Crystal & Symmetry & Case & Method & Remark & Result \\
\hline
wurtzite BeO & P63mc & (11-20) surface, 5.4 Å film & PBE & doubtful: it includes the strain energy of another functional's geometry & surface energy γ 1.8 J/m^2 \\
(1 0 0)-oriented SnBi surface & I$\bar{4}$m2 & slab thickness = 12.4 Å & PBEsol & - & calculated energy band gap 0.0 eV \\